Simulation summary

When SrPtBi$_3$ (space group Pmn2$_1$) is calculated with r2SCAN+rVV10, the nearest-neighbour Pt–Bi distance is 2.73 angstrom and the nearest-neighbour Sr–Pt distance is 3.23 angstrom.
We ran r2SCAN on MnNi$_3$Cu$_4$ (space group C2/m) and found that its nearest-neighbour Ni–Cu distance is 2.48 angstrom and its nearest-neighbour Mn–Ni distance is 2.50 angstrom.